Calculated properties

Q: What does r2SCAN+rVV10 give for rhombohedral LaAlO3(10-14) on a CeO2(110) substrate?
A: The work of separation is 1.42 J/m², the shortest distance across is 2.28 Å and the interface dipole is 1.55 eV.

Q: What does r2SCAN+rVV10 with HSE06 band edges give for rhombohedral Al2O3(01-12) on a ZnSiO3(100) substrate, lattice match 2?
A: The valence offset (film less substrate) is -0.120 eV and the conduction offset (film less substrate) is 2.53 eV.

Task: estimate the r2SCAN+rVV10 with HSE06 band edges result for GaSb(110) on a RbI(100) substrate, lattice match 2.
Answer: valence offset (film less substrate) 2.03 eV and conduction offset (film less substrate) -1.96 eV

Q: What does r2SCAN+rVV10 give for CdF2(110) on an Y6WO12(10-11) substrate, lattice match 2?
A: The work of separation is 1.95 J/m², the shortest distance across is 2.15 Å and the interface dipole is 0.644 eV.

Q: What does r2SCAN+rVV10 give for hexagonal GaN(11-20) on a tetragonal HfO2(100) substrate?
A: The work of separation is 1.38 J/m², the shortest distance across is 1.90 Å and the interface dipole is 1.25 eV.

Q: What does r2SCAN+rVV10 give for Zr5Ge3(0001) on a ThO2(111) substrate (remark: this method failed a lab check: work of separation)?
A: The work of separation is 1.36 J/m².

Q: What does r2SCAN+rVV10 give for MgBr2(0001) on a Cs2HgO2(001) substrate, lattice match 2?
A: The work of separation is 0.159 J/m², the shortest distance across is 3.68 Å and the interface dipole is 0.148 eV.

Task: estimate the r2SCAN+rVV10 result for TiW(100) [bcc (100)] on a CdF2(111) substrate, lattice match 2 (remark: this method failed a lab check: work of separation).
Answer: work of separation 1.86 J/m²